Calculated properties

amorphous SiO2 with 4.1 OH per nm², reaction [C4H9O3P]H* + MoF6 → [C4H9O3P]MoF5* + HF at a full inhibitor layer of butylphosphonic acid (bound by BuPO3H2 + OH* → PC4H10O3* + H2O; 3.4 per nm²), less one molecule per cell,, 1.45 nm² cell, gas at 10 Pa | transition-state theory on rev-vdW-DF2//r2SCAN+rVV10 (remark: not checked against measurements; a higher saddle may lie on the way; from a constrained structure, not a true saddle; one patch of a glass that a learned potential made; the products lie above the transition state; the slab has a lower form; the top may be a constrained point on the way into the layer; with estimated vibrations) | Arrhenius activation energy referenced to the adsorbed state at 400 °C: 0.83 eV | decadic logarithm of the rate coefficient in s⁻¹ for reaction out of the adsorbed state at 400 °C: 7.0 | log10 γ (γ = reaction probability per collision) at 400 °C: -5.7